When Ir on Ga's site in zinc-blende GaP (space group F-43m) (net spin 3 μB at charge -1 and 2 μB at charge -2) is calculated with r2SCAN meta-GGA (remark: the spin is unsure; from an extrapolated curve; such barriers missed their lab check, and real ones can be far lower), the classical activation energy for electron capture at charge -1, from the CC diagram is 0.02 eV.